Simulation summary

UO2(O2)·4H2O [C2/c] was studied in r2SCAN+rVV10, where its RMS atomic displacement (H, a axis, 298 K) equals 0.170 Å, its rms displacement of H along the b axis at 298 K equals 0.213 Å and its root-mean-square displacement of hydrogen along the c axis at 298 K equals 0.182 Å. Within DFT-r2SCAN, Ca<sub>2</sub>Pd<sub>2</sub>Al intermetallic [C2/c] is found to have an RMS atomic displacement (Al, a axis, 298 K) of 0.098 Å, an rms displacement of Al along the b axis at 298 K of 0.102 Å and a root-mean-square displacement of aluminum along the c axis at 298 K of 0.089 Å. Within DFT-r2SCAN, Na<sub>2</sub>Dy<sub>2</sub>B<sub>2</sub>TeO<sub>10</sub> [P2<sub>1</sub>/c] (temperature: 600 K) is found to have a third-order force as a percentage of the second-order force for classical thermal displacements of 20, a four-phonon percentage of the total scattering rate of heat-carrying phonons of 16 and a percentage of κ<sub>lat</sub> carried by phonon coherences of 28. Within DFT-r2SCAN, potassium plumbate [Pnma] (temperature: 300 K) is found to have an upper cut-off frequency enclosing 50% of the integrated spectral thermal conductivity κ(ω) of 46 cm^-1 and an upper cut-off frequency enclosing 90% of the integrated spectral thermal conductivity κ(ω) of 346 cm^-1.